First-principles data

crystal	symmetry	case	functional	atomic volume [Å³ per atom]
Ba3O5Ti	I4/mcm, tetragonal	-1% isotropic strain within the (110) plane	GGA-PBE	18.1
Na2TaAsO6	R-3	-	GGA-PBE	10.9